SrBi2 in P21/m by r²SCAN+rVV10 => volume-normalised absorption cross-section of a small spherical particle in water over 400–700 nm 16 μm²/μm³, volume-normalised absorption cross-section of a small spherical particle in water over 700–1350 nm 3.9 μm²/μm³
BaBr4HgMn in P21/m by r²SCAN+U+rVV10 => electron m* at 8° relative to [10−1] 1.2 m0, electron m* at 5° relative to [101] 1.9 m0, m_e*[010] 4.6 m0
AlCl6Fr2Rb in Fm-3m by r²SCAN+rVV10 => n(Rb 4p) per atom summed over filled states 6.0, barycentre of the filled part of the Rb 4p band referenced to the valence band edge E_v -8.63 eV, n(Al 3p) per atom summed over filled states 1.6, n(Cl 3p) per atom summed over filled states 5.6, barycentre of the filled part of the Cl 3p band referenced to the valence band edge E_v -1.19 eV
KFe3(SeO4)2(OH)6 in R-3m by r²SCAN+U => ΔE_hull 0.0 meV per atom, ρ 3.54 g/cm³
AlCrIn2S6 in C2/c by HSE06 => calculated E_gap 2.19 eV
Ba2NaTe4Y in P2/m by r²SCAN shifted to the HSE06 gap+SOC => long-wavelength index of refraction 2.52, high-frequency relative permittivity 6.35, optical constant n at 589 nm 2.92, birefringence in the long-wavelength limit 0.097, optical anisotropy Δn (589 nm) 0.206, direct absorption onset at α = 1 μm⁻¹ 2.20 eV
AuNi2Sc2 in P4/mbm by r²SCAN (remark: metallic, and in good metals electrons carry most of the heat) => K/μ 3.05, longitudinal sound velocity v_L 4.59 km s⁻¹, shear sound velocity 2.19 km s⁻¹, average sound velocity 2.47 km s⁻¹, θ_D 291 K, amorphous limit of the lattice thermal conductivity 0.79 W/(m K)
Gd3Pt4 in R-3 by r²SCAN => ρλ product along the least favorable axis 35.3 ×10⁻¹⁶ Ω m², spin polarization P of the electric current -6 %
AuCoSe4 in P2/m by r²SCAN => K/μ 1.39, longitudinal sound velocity v_L 3.68 km s⁻¹, shear sound velocity 2.23 km s⁻¹, average sound velocity 2.46 km s⁻¹, θ_D 266 K, amorphous limit of the lattice thermal conductivity 0.60 W/(m K)
BaCoF6Zn in C2/c by r²SCAN+U => bulk modulus B_0 66 GPa
Hf3O12Sr4Ti in P-1 by r²SCAN => average electron effective mass 0.93 m0
Ag5AuSn2 in Pbam by r²SCAN => volume-normalised absorption cross-section of a small spherical particle in water over 400–700 nm 18 μm²/μm³, volume-normalised absorption cross-section of a small spherical particle in water over 700–1350 nm 2.3 μm²/μm³